DFT results

| crystal | case | functional | remark | reaction energy without zero-point or thermal corrections [eV] | free energy of reaction, ΔG_r, at 200 °C and a partial pressure of 1 bar for each gas [eV] | free energy of reaction, ΔG_r, at 300 °C and a partial pressure of 1 bar for each gas [eV] | free energy of reaction, ΔG_r, at 400 °C and a partial pressure of 1 bar for each gas [eV] |
|---|---|---|---|---|---|---|---|
| reaction Ru(dmpd)2(g) + 14 NH3(g) → Ru(s) + 14 HCN(g) + 25 H2(g) | dmpd: 2,4-dimethylpentadienyl | rev-vdW-DF2 | this method missed its lab check, putting depositions too far uphill | 30.91 | 9.79 | 6.58 | 3.31 |
| reaction MoH2(EtCp)2(g) + 2 (CH3)3CNH2(g) → Mo(s) + 2 CH3CN(g) + 9 C2H4(g) | - | rev-vdW-DF2 | this method missed its lab check, putting depositions too far uphill | 8.83 | 1.67 | 0.31 | -1.02 |
| the reaction Ni(CO)4(g) + 2 SiH3N(CH3)2(g) → NiSi2(s) + 2 HN(CH3)2(g) + 4 CO(g) + 2 H2(g) | - | RPBE//rev-vdW-DF2 | this method missed its lab check, putting depositions too far uphill | 1.82 | -1.29 | -1.90 | -2.51 |
| the reaction IrCl(CO)3(g) + 1/4 Si2H6(g) → Ir(s) + 1/2 SiCl2(g) + 3 CO(g) + 3/4 H2(g) | - | r2SCAN+rVV10//rev-vdW-DF2 | this method missed its lab check, putting depositions too far uphill | 2.03 | -0.07 | -0.47 | -0.86 |
| reaction Co(CH2CHCH2)(CO)3(g) + Si2H6(g) → CoSi2(s) + CH3CHCH2(g) + 3 CO(g) + 5/2 H2(g) | - | r2SCAN+rVV10//rev-vdW-DF2 | this method missed its lab check, putting depositions too far uphill | 0.21 | -2.67 | -3.23 | -3.78 |
| reaction Rh(hfac)(CO)2(g) + 1/2 BH3(g) → Rh(s) + 1/2 BH2OC(CF3)(CHC(CF3)(O))(g) + 1/2 Hhfac(g) + 2 CO(g) | Hhfac: hexafluoroacetylacetone (enol), hfac: hexafluoroacetylacetonate | RPBE//rev-vdW-DF2 | this method missed its lab check, putting depositions too far uphill | 0.58 | -0.50 | -0.72 | -0.93 |
| reaction Mo(N(CH3)2)4(g) + 8 SiHCl3(g) → MoSi2(s) + 6 SiCl4(g) + 4 CH3NCH2(g) + 6 H2(g) | - | optB88-vdW//rev-vdW-DF2 | this method missed its lab check, putting depositions too far uphill | 2.41 | -2.29 | -3.10 | -3.91 |
| reaction Rh(s) + RhF6(g) → 2 RhF3(s) | - | rev-vdW-DF2 | this method missed its lab check, putting depositions too far uphill | -3.86 | -2.72 | -2.49 | -2.27 |
| reaction 3 RhCp(CO)2(g) + 4/3 Si3H8(g) → Rh3Si4(s) + 3 CpH(g) + 6 CO(g) + 23/6 H2(g) | - | rev-vdW-DF2 | this method missed its lab check, putting depositions too far uphill | -1.82 | -7.01 | -8.01 | -9.01 |
| reaction Sc(MeCp)3(g) + 9/4 [AlH(CH3)2]2(g) → Al3Sc(s) + 3/2 Al(CH3)3(g) + 3 cyclo[C(CH2)CHCHCHCH](g) + 3/2 H2(g) + 9/2 CH4(g) | - | rev-vdW-DF2 | this method missed its lab check, putting depositions too far uphill | 3.84 | -0.85 | -1.76 | -2.66 |
| the reaction Ir(C2H4)2Cp(g) + AlCl3(g) + 2 H2(g) → IrAl(s) + CpH(g) + 2 C2H4(g) + 3 HCl(g) | - | optB88-vdW//rev-vdW-DF2 | this method missed its lab check, putting depositions too far uphill | 1.24 | -0.30 | -0.62 | -0.93 |
| the reaction TaCp(CO)4(g) + 5/3 [AlH(CH3)2]3(g) → Al3Ta(s) + 2 Al(CH3)3(g) + CpH(g) + 4 CO(g) + 4 CH4(g) | - | rev-vdW-DF2 | this method missed its lab check, putting depositions too far uphill | 2.17 | -3.07 | -4.14 | -5.18 |
| reaction Ti(N(CH3)2)3Cp(g) + 1/2 [AlCl3]2(g) + 7/2 H2(g) → TiAl(s) + CpH(g) + 3 HN(CH3)2(g) + 3 HCl(g) | - | optB88-vdW//rev-vdW-DF2 | this method missed its lab check, putting depositions too far uphill | 5.66 | 4.20 | 3.83 | 3.49 |
| reaction 3/2 RuSi(s) + Ru(tmm)(CO)3(g) → 3/2 SiO2(s) + 5/2 Ru(s) + 11/2 C(s) + 3/2 CH4(g) | tmm: trimethylenemethane | rev-vdW-DF2 | this method missed its lab check, putting depositions too far uphill | -8.85 | -8.36 | -8.26 | -8.16 |